{"formula": "Fe₄N", "sg": "#166", "xc": "MACE-MPA-0 (machine-learned potential)", "total energy with respect to the P-43m structure [meV per atom]": -47.08}